| formula | symmetry | case | functional | result |
|---|---|---|---|---|
| Au6Zn5Sn intermetallic | P2/m | tin-119 Mössbauer spectra | DFT (r2SCAN) | Sn isomer shift relative to CaSnO3 or SnO2 2.09 mm/s; tin quadrupole splitting Δ 0.58 mm/s; Vzz at the Sn nucleus -6.80 ×10²¹ V/m²; tin electric field gradient (EFG) asymmetry parameter 0.40 |
| Sr2Au7Sn intermetallic | P-4m2 | tin-119 Mössbauer spectra | DFT (r2SCAN) | Sn isomer shift relative to CaSnO3 or SnO2 2.14 mm/s; tin quadrupole splitting Δ 1.09 mm/s; Vzz at the Sn nucleus -13.2 ×10²¹ V/m²; tin electric field gradient (EFG) asymmetry parameter 0.00 |
| lanthanum tin germanide LaSnGe | Cmcm | tin-119 Mössbauer spectra | DFT (r2SCAN) | Sn isomer shift relative to CaSnO3 or SnO2 2.40 mm/s; tin quadrupole splitting Δ 0.81 mm/s; Vzz at the Sn nucleus -9.78 ×10²¹ V/m²; tin electric field gradient (EFG) asymmetry parameter 0.10 |
| calcium tin selenide CaSnSe2 | P4/nmm | tin-119 Mössbauer spectra | r2SCAN+rVV10 | Sn isomer shift relative to CaSnO3 or SnO2 3.80 mm/s; tin quadrupole splitting Δ -0.55 mm/s; Vzz at the Sn nucleus 6.69 ×10²¹ V/m²; tin electric field gradient (EFG) asymmetry parameter 0.00 |
| SnGeSb2 | R-3m | 119Sn Mössbauer spectrum | r2SCAN+rVV10 | Sn isomer shift relative to CaSnO3 or SnO2 2.46 mm/s; tin quadrupole splitting Δ 0.09 mm/s; Vzz at the Sn nucleus -1.11 ×10²¹ V/m²; tin electric field gradient (EFG) asymmetry parameter 0.00 |
| CaSnSe2F | P4/nmm | tin-119 Mössbauer spectra | r2SCAN+rVV10 | Sn isomer shift relative to CaSnO3 or SnO2 2.48 mm/s; tin quadrupole splitting Δ 1.13 mm/s; Vzz at the Sn nucleus -13.6 ×10²¹ V/m²; tin electric field gradient (EFG) asymmetry parameter 0.00 |
| La6Sn2CN | Fm-3m | tin-119 Mössbauer spectra | DFT (r2SCAN) | Sn isomer shift relative to CaSnO3 or SnO2 1.77 mm/s; tin quadrupole splitting Δ 0.00 mm/s |
| Sc5Sn2As | I4/mcm | 119Sn Mössbauer spectrum | DFT (r2SCAN) | Sn isomer shift relative to CaSnO3 or SnO2 1.81 mm/s; tin quadrupole splitting Δ -1.01 mm/s; Vzz at the Sn nucleus 11.0 ×10²¹ V/m²; tin electric field gradient (EFG) asymmetry parameter 0.81 |
| lithium rhodium tin oxide LiRhSnO4 | Imma | tin-119 Mössbauer spectra | DFT (r2SCAN) | Sn isomer shift relative to CaSnO3 or SnO2 0.50 mm/s; tin quadrupole splitting Δ 0.76 mm/s; Vzz at the Sn nucleus -8.63 ×10²¹ V/m²; tin electric field gradient (EFG) asymmetry parameter 0.58 |
| vanadium tin germanide V6SnGe | Amm2 | tin-119 Mössbauer spectra | DFT (r2SCAN) | Sn isomer shift relative to CaSnO3 or SnO2 1.49 mm/s; tin quadrupole splitting Δ -0.08 mm/s; Vzz at the Sn nucleus 0.90 ×10²¹ V/m²; tin electric field gradient (EFG) asymmetry parameter 0.30 |
| Fr2SnTeS2 | C2/m | tin-119 Mössbauer spectra | r2SCAN+rVV10 | Sn isomer shift relative to CaSnO3 or SnO2 1.47 mm/s; tin quadrupole splitting Δ 1.33 mm/s; Vzz at the Sn nucleus -14.4 ×10²¹ V/m²; tin electric field gradient (EFG) asymmetry parameter 0.84 |
| V2CuSn | P4/mmm | 119Sn Mössbauer spectrum | DFT (r2SCAN) | Sn isomer shift relative to CaSnO3 or SnO2 1.49 mm/s; tin quadrupole splitting Δ 0.92 mm/s; Vzz at the Sn nucleus -11.0 ×10²¹ V/m²; tin electric field gradient (EFG) asymmetry parameter 0.00 |
| Ca3Zn4Sn2 intermetallic | C2/m | tin-119 Mössbauer spectra | DFT (r2SCAN) | Sn isomer shift relative to CaSnO3 or SnO2 1.82 mm/s; tin quadrupole splitting Δ -0.34 mm/s; Vzz at the Sn nucleus 4.04 ×10²¹ V/m²; tin electric field gradient (EFG) asymmetry parameter 0.25 |
| PtAu2Ga2Sn2 intermetallic | C2/m | tin-119 Mössbauer spectra | DFT (r2SCAN) | Sn isomer shift relative to CaSnO3 or SnO2 2.26 mm/s; tin quadrupole splitting Δ -1.50 mm/s; Vzz at the Sn nucleus 17.9 ×10²¹ V/m²; tin electric field gradient (EFG) asymmetry parameter 0.24 |
| hafnium tin carbide Hf3SnC | Cmcm | tin-119 Mössbauer spectra | DFT (r2SCAN) | Sn isomer shift relative to CaSnO3 or SnO2 1.69 mm/s; tin quadrupole splitting Δ -1.35 mm/s; Vzz at the Sn nucleus 15.7 ×10²¹ V/m²; tin electric field gradient (EFG) asymmetry parameter 0.50 |
| actinium tin bromide Ac2SnBr8 | C2/m | tin-119 Mössbauer spectra | r2SCAN+rVV10 | Sn isomer shift relative to CaSnO3 or SnO2 4.25 mm/s; tin quadrupole splitting Δ -0.47 mm/s; Vzz at the Sn nucleus 5.55 ×10²¹ V/m²; tin electric field gradient (EFG) asymmetry parameter 0.39 |
| silver tin phosphide AgSnP14 | Pnma | tin-119 Mössbauer spectra | DFT (r2SCAN) | Sn isomer shift relative to CaSnO3 or SnO2 2.96 mm/s; tin quadrupole splitting Δ 1.40 mm/s; Vzz at the Sn nucleus -16.3 ×10²¹ V/m²; tin electric field gradient (EFG) asymmetry parameter 0.46 |
| palladium tin boride Pd8Sn2B | Immm | tin-119 Mössbauer spectra | DFT (r2SCAN) | Sn isomer shift relative to CaSnO3 or SnO2 1.48 mm/s; tin quadrupole splitting Δ 0.41 mm/s; Vzz at the Sn nucleus -4.71 ×10²¹ V/m²; tin electric field gradient (EFG) asymmetry parameter 0.60 |
| yttrium gallium tin oxide Y3Ga5SnO14 | P321 | tin-119 Mössbauer spectra | DFT (r2SCAN) | Sn isomer shift relative to CaSnO3 or SnO2 0.13 mm/s; tin quadrupole splitting Δ 0.43 mm/s; Vzz at the Sn nucleus -5.13 ×10²¹ V/m²; tin electric field gradient (EFG) asymmetry parameter 0.00 |
| Hf6AlSn intermetallic | P4/mmm | tin-119 Mössbauer spectra | DFT (r2SCAN) | Sn isomer shift relative to CaSnO3 or SnO2 1.40 mm/s; tin quadrupole splitting Δ 0.02 mm/s; Vzz at the Sn nucleus -0.28 ×10²¹ V/m²; tin electric field gradient (EFG) asymmetry parameter 0.00 |
| K2SnCl2F4 | I4/mmm | tin-119 Mössbauer spectra | DFT (r2SCAN) | Sn isomer shift relative to CaSnO3 or SnO2 0.03 mm/s; tin quadrupole splitting Δ -0.30 mm/s; Vzz at the Sn nucleus 3.66 ×10²¹ V/m²; tin electric field gradient (EFG) asymmetry parameter 0.00 |
| nickel tin antimonide Ni6SnSb | P4/mmm | tin-119 Mössbauer spectra | DFT (r2SCAN) | Sn isomer shift relative to CaSnO3 or SnO2 1.38 mm/s; tin quadrupole splitting Δ 0.01 mm/s; Vzz at the Sn nucleus -0.167 ×10²¹ V/m²; tin electric field gradient (EFG) asymmetry parameter 0.00 |
| Ti4ZnSn intermetallic | Pmmn | tin-119 Mössbauer spectra | DFT (r2SCAN) | Sn isomer shift relative to CaSnO3 or SnO2 1.60 mm/s; tin quadrupole splitting Δ -0.95 mm/s; Vzz at the Sn nucleus 10.5 ×10²¹ V/m²; tin electric field gradient (EFG) asymmetry parameter 0.74 |
| palladium tin antimonide Pd12SnSb3 | P4/mmm | tin-119 Mössbauer spectra | DFT (r2SCAN) | Sn isomer shift relative to CaSnO3 or SnO2 1.67 mm/s; tin quadrupole splitting Δ 0.07 mm/s; Vzz at the Sn nucleus -0.86 ×10²¹ V/m²; tin electric field gradient (EFG) asymmetry parameter 0.00 |